{"formula": "ZnGe", "sg": "Cm", "xc": "optPBE-vdW", "remark": "doubtful", "mean Fermi velocity [10⁵ m/s]": 6.340}